Computed values

* Mg2BaP2 (P-3m1): HSE06 formation energy from the elements -1.1 eV per atom
* GdKCs4O4 (R3): PBE formation energy from the elements -1.6 eV per atom